DFT results

Compound, System, Functional, "Distance from the Au atom to its nearest neighbour, Te (charge 0) [Å]", Displacement of the Au atom from the lattice site (charge 0) [Å]
zinc-blende cadmium telluride, Au at the Cd position, r2SCAN+rVV10, 2.71, 0.05